Simulation summary

When Hf0.5Zr0.5O2 with the monoclinic P21/c structure and dual cation substitution by Y (12.5%) and Mo (6.25%) (stress-free, one quasi-random Hf13Zr13Y4Mo2O64 cell) is calculated with HSE06 on r2SCAN+rVV10 geometries (remark: not checked against measurements), the offset of the highest occupied level from that of the polar Pca2_1 phase, aligned at the anions is 0.04 eV and the lowest unoccupied level relative to that of the polar Pca21 phase, aligned at the anions is -0.03 eV. We ran HSE06 on r2SCAN+rVV10 geometries on tetragonal (P42/nmc) HfO2 with Mg on 6.25% of the cation sites and Mo on 6.25% of the cation sites (stress-free, one quasi-random Hf28Mg2Mo2O64 cell) (remark: not checked against measurements; the tetragonal cell is distorted, and is tetragonal only on average) and found that its offset of the highest occupied level from that of the polar Pca2_1 phase, aligned at the anions is -0.14 eV and its lowest unoccupied level relative to that of the polar Pca21 phase, aligned at the anions is 0.26 eV. We ran HSE06 on r2SCAN+rVV10 geometries on Mg,Nb co-doped antipolar orthorhombic Pbca HfO2 with 3.12% Mg and 6.25% Nb on the cation sites (stress-free, one quasi-random Hf29Nb2MgO64 cell) (remark: not checked against measurements) and found that its offset of the highest occupied level from that of the polar Pca2_1 phase, aligned at the anions is -0.07 eV and its lowest unoccupied level relative to that of the polar Pca21 phase, aligned at the anions is -0.02 eV. We ran HSE06 on r2SCAN+rVV10 geometries on antipolar orthorhombic (Pbca) HfO2 with Ba on 6.25% of the cation sites and W on 6.25% of the cation sites (stress-free, one quasi-random Hf28Ba2W2O64 cell) (remark: not checked against measurements) and found that its offset of the highest occupied level from that of the polar Pca2_1 phase, aligned at the anions is 0.21 eV and its lowest unoccupied level relative to that of the polar Pca21 phase, aligned at the anions is -0.16 eV. When antipolar orthorhombic (Pbca) HfO2 with Pr on 6.25% of the cation sites and compensating vacancies on 1.56% of the O sites (stress-free, one quasi-random Hf30Pr2O63 cell) is calculated with HSE06 on r2SCAN+rVV10 geometries (remark: not checked against measurements; 4f levels left out), the offset of the highest occupied level from that of the polar Pca2_1 phase, aligned at the anions is -0.08 eV and the lowest unoccupied level relative to that of the polar Pca21 phase, aligned at the anions is 0.65 eV. We ran HSE06 on r2SCAN+rVV10 geometries on t-phase Hf0.25Zr0.75O2 (P42/nmc) with 3.12% Sr (cation-site basis) and 1.56% compensating O vacancies (O-site basis) (stress-free, one quasi-random Zr24Hf7SrO63 cell) (remark: not checked against measurements) and found that its offset of the highest occupied level from that of the polar Pca2_1 phase, aligned at the anions is -0.04 eV and its lowest unoccupied level relative to that of the polar Pca21 phase, aligned at the anions is 0.52 eV. We ran HSE06 on r2SCAN+rVV10 geometries on t-phase Hf0.5Zr0.5O2 (P42/nmc) with 6.25% Eu (cation-site basis) and 1.56% compensating O vacancies (O-site basis) (stress-free, one quasi-random Hf15Zr15Eu2O63 cell) (remark: not checked against measurements; 4f levels left out) and found that its offset of the highest occupied level from that of the polar Pca2_1 phase, aligned at the anions is -0.08 eV and its lowest unoccupied level relative to that of the polar Pca21 phase, aligned at the anions is 0.84 eV.